W(110)-(2×1) with 0.5 ML of O in threefold hollow sites, surface W atom (bonded to O and 10 W, and to C of the adsorbate; 1.1 Å below the adsorbate-free surface's top heavy atom; one of 2 alike) beside the adsorbed product of the step InMe3 → InMe2* + Me*, adsorption density 0.88 nm⁻² / r²SCAN on r²SCAN+rVV10 geometries (remark: the product may have lower forms) / ground-state q_Bader(W) 0.60 e / Bader charge on W in the core-hole state, including the charge of the hole 0.04 e
bare Mo(110) slab, W atom (in Cl2W; bonded to 2 Cl, and to 4 Mo of the surface) of reacted WCl6 (split into Cl2W (on Mo) and 4 × Cl (on Mo)), adsorption density 0.89 nm⁻² / r²SCAN on r²SCAN+rVV10 geometries (remark: other products may be lower) / ground-state q_Bader(W) 0.56 e / Bader charge on W in the core-hole state, including the charge of the hole 0.15 e / number of electrons gained by the adsorbate on core-hole formation from Bader analysis, which overestimates the charge transfer 1.33